Computed values

DFT-r2SCAN run on SmGaSb2(131) surface (space group C2221, #20) (remark: on the Sm side of (131), N next to Ga and Sm, H to Sb and Sm) finished: activation barrier Ea for NH3(ads) dissociation calculated with the r2SCAN functional = 1.19 eV, Ea(NH3(g) dissociative adsorption, r2SCAN) = 0.05 eV, E_ads(dissociated NH3, adjacent fragments, r2SCAN) = -0.56 eV, transition-state (TS) energy for NH3 splitting at the r2SCAN level = 0.049 eV
DFT-r2SCAN run on SrNiAl4(001) surface (space group Pmma, #51) (remark: on (001), N next to Sr, H to Al and Sr) finished: activation barrier Ea for NH3(ads) dissociation calculated with the r2SCAN functional = 0.80 eV, Ea(NH3(g) dissociative adsorption, r2SCAN) = 0.07 eV, E_ads(dissociated NH3, adjacent fragments, r2SCAN) = -1.45 eV, transition-state (TS) energy for NH3 splitting at the r2SCAN level = 0.065 eV
DFT-r2SCAN run on Sc4GeS2 (space group Cmcm), (130) surface (remark: on (130), next to Sc) finished: activation barrier Ea for NH3(ads) dissociation calculated with the r2SCAN functional = 0.79 eV, E_ads(dissociated NH3, adjacent fragments, r2SCAN) = -2.45 eV, transition-state (TS) energy for NH3 splitting at the r2SCAN level = -0.294 eV
DFT-r2SCAN run on ZrCoSn (space group P-62m), (11-21) surface (remark: on the ZrCo side of (11−21), N next to Co and Zr, H to Co) finished: activation barrier Ea for NH3(ads) dissociation calculated with the r2SCAN functional = 0.77 eV, transition-state (TS) energy for NH3 splitting at the r2SCAN level = -0.414 eV